Calculated properties

When GePd5 in C2/m, no. 12 is calculated with r2SCAN meta-GGA, the ε2^inter(0.5 eV) is 68, the ε2^inter(0.75 eV) is 47, the ε2^inter(1 eV) is 37, the ε2^inter(1.25 eV) is 31, the ε2^inter(1.5 eV) is 23 and the ε2^inter(2 eV) is 16.
When Ag6Ca12Sn in Im-3, no. 204 is calculated with r2SCAN meta-GGA, the ε2^inter(0.5 eV) is 100, the ε2^inter(0.75 eV) is 61, the ε2^inter(1 eV) is 30, the ε2^inter(1.25 eV) is 18, the ε2^inter(1.5 eV) is 14 and the ε2^inter(2 eV) is 11.
We ran r2SCAN meta-GGA on Au4Mg2ScZn in R-3m, no. 166 and found that its ε2^inter(3 eV) is 9.3 and its ε2^inter(5 eV) is 4.3.
We ran r2SCAN meta-GGA on Ca3Pd4Sn2 in C2/m, no. 12 and found that its ε2^inter(0.5 eV) is 62, its ε2^inter(0.75 eV) is 31, its ε2^inter(1 eV) is 20, its ε2^inter(1.25 eV) is 27, its ε2^inter(1.5 eV) is 16 and its ε2^inter(2 eV) is 8.5.
When GaPtSr2 in R3m, no. 160 is calculated with r²SCAN+rVV10, the ε2^inter(0.5 eV) is 46, the ε2^inter(0.75 eV) is 24, the ε2^inter(1 eV) is 13, the ε2^inter(1.25 eV) is 10, the ε2^inter(1.5 eV) is 11 and the ε2^inter(2 eV) is 6.3.
We ran r2SCAN meta-GGA on PrCu2Ge2 in I4/mmm and found that its ε2^inter(0.5 eV) is 12, its ε2^inter(0.75 eV) is 15, its ε2^inter(1 eV) is 24, its ε2^inter(1.25 eV) is 24, its ε2^inter(1.5 eV) is 20 and its ε2^inter(2 eV) is 16.
When RhZr2Te4 in C2/m is calculated with r²SCAN+rVV10, the ε2^inter(3 eV) is 10 and the ε2^inter(5 eV) is 7.9.
We ran r2SCAN meta-GGA on CuMg2Si in Amm2, no. 38 and found that its ε2^inter(3 eV) is 15 and its ε2^inter(5 eV) is 4.7.
We ran r2SCAN meta-GGA on IrNi7 in Fm-3m, no. 225 and found that its ε2^inter(3 eV) is 11 and its ε2^inter(5 eV) is 4.4.
We ran r2SCAN meta-GGA on Al4CuPt in P4/mmm, no. 123 and found that its ε2^inter(0.5 eV) is 82, its ε2^inter(0.75 eV) is 40, its ε2^inter(1 eV) is 18, its ε2^inter(1.25 eV) is 8.9, its ε2^inter(1.5 eV) is 6.3 and its ε2^inter(2 eV) is 3.8.
We ran r2SCAN meta-GGA on ScMgCu4 in F-43m and found that its ε2^inter(3 eV) is 11 and its ε2^inter(5 eV) is 7.6.
We ran r2SCAN meta-GGA on ordered Cu3Sn0.5Ge0.5 in P-6m2, no. 187 and found that its ε2^inter(3 eV) is 13 and its ε2^inter(5 eV) is 7.7.
When Au2InPt in P4/mmm, no. 123 is calculated with r2SCAN meta-GGA, the ε2^inter(3 eV) is 13 and the ε2^inter(5 eV) is 7.3.
We ran r2SCAN meta-GGA on CuNi2Zn in P4/mmm, no. 123 and found that its ε2^inter(0.5 eV) is 43, its ε2^inter(0.75 eV) is 33, its ε2^inter(1 eV) is 28, its ε2^inter(1.25 eV) is 24, its ε2^inter(1.5 eV) is 24 and its ε2^inter(2 eV) is 18.
When CaCuLaPt in Amm2, no. 38 is calculated with r2SCAN meta-GGA, the ε2^inter(0.5 eV) is 64, the ε2^inter(0.75 eV) is 49, the ε2^inter(1 eV) is 32, the ε2^inter(1.25 eV) is 22, the ε2^inter(1.5 eV) is 16 and the ε2^inter(2 eV) is 12.
We ran r2SCAN meta-GGA on Ge3Ni7 in C2/m, no. 12 and found that its ε2^inter(0.5 eV) is 49, its ε2^inter(0.75 eV) is 50, its ε2^inter(1 eV) is 51, its ε2^inter(1.25 eV) is 40, its ε2^inter(1.5 eV) is 31 and its ε2^inter(2 eV) is 19.
We ran r2SCAN meta-GGA on AsC2SZr4 in P-6m2, no. 187 and found that its ε2^inter(3 eV) is 13 and its ε2^inter(5 eV) is 9.5.
We ran r2SCAN meta-GGA on Ge3La3Si2 in Cmcm, no. 63 and found that its ε2^inter(0.5 eV) is 76, its ε2^inter(0.75 eV) is 55, its ε2^inter(1 eV) is 36, its ε2^inter(1.25 eV) is 32, its ε2^inter(1.5 eV) is 27 and its ε2^inter(2 eV) is 16.
When Hf5C4O in C2/m is calculated with r2SCAN meta-GGA, the ε2^inter(0.5 eV) is 26, the ε2^inter(0.75 eV) is 7.4, the ε2^inter(1 eV) is 3.3, the ε2^inter(1.25 eV) is 5.7, the ε2^inter(1.5 eV) is 9.6 and the ε2^inter(2 eV) is 6.6.
We ran r2SCAN meta-GGA on TiZr2 in Pnma, no. 62 and found that its ε2^inter(3 eV) is 16 and its ε2^inter(5 eV) is 7.5.
When Y2Ru2In in Immm is calculated with r2SCAN meta-GGA, the ε2^inter(0.5 eV) is 45, the ε2^inter(0.75 eV) is 26, the ε2^inter(1 eV) is 23, the ε2^inter(1.25 eV) is 38, the ε2^inter(1.5 eV) is 28 and the ε2^inter(2 eV) is 19.
We ran r2SCAN meta-GGA on Pd2AuIn in Fm-3m and found that its ε2^inter(3 eV) is 7.3 and its ε2^inter(5 eV) is 4.7.
We ran r2SCAN meta-GGA on Cu3Pd2Zn3 in Pmmm, no. 47 and found that its ε2^inter(0.5 eV) is 88, its ε2^inter(0.75 eV) is 50, its ε2^inter(1 eV) is 25, its ε2^inter(1.25 eV) is 16, its ε2^inter(1.5 eV) is 11 and its ε2^inter(2 eV) is 11.
When B4HfV2 in Immm, no. 71 is calculated with r2SCAN meta-GGA, the ε2^inter(0.5 eV) is 66, the ε2^inter(0.75 eV) is 49, the ε2^inter(1 eV) is 41, the ε2^inter(1.25 eV) is 32, the ε2^inter(1.5 eV) is 31 and the ε2^inter(2 eV) is 21.